First-principles data

With r2SCAN meta-GGA, we obtain for K3Sm(BO3)2 [Pnma] a proportion of the positive part of the thermal expansion coefficient α at 300 K cancelled by phonons with Grüneisen parameter γ < 0, from the r2SCAN functional of 0.0 % and a lowest axial thermal expansivity at 300 K from DFT with the r2SCAN functional of -5.7 10⁻⁶/K.
With r2SCAN meta-GGA, we obtain for orthorhombic BaCo₂Ge₂O₇ [Cmcm, no. 63] a proportion of the positive part of the thermal expansion coefficient α at 300 K cancelled by phonons with Grüneisen parameter γ < 0, from the r2SCAN functional of 141 % and a lowest axial thermal expansivity at 300 K from DFT with the r2SCAN functional of -30.2 10⁻⁶/K.
With r2SCAN meta-GGA, we obtain for trigonal Na₂₄BeTe₇F₁₂ [P3m1, no. 156] a proportion of the positive part of the thermal expansion coefficient α at 300 K cancelled by phonons with Grüneisen parameter γ < 0, from the r2SCAN functional of 3 % and an E·⟨α_L⟩² (⟨α_L⟩ from r2SCAN at T = 300 K) of 55.2 J/(m³ K²).
Calculations on monoclinic Eu₃MgSi₂O₈ [C2/c, no. 15] with r2SCAN meta-GGA yield a proportion of the positive part of the thermal expansion coefficient α at 300 K cancelled by phonons with Grüneisen parameter γ < 0, from the r2SCAN functional of 0.0 %.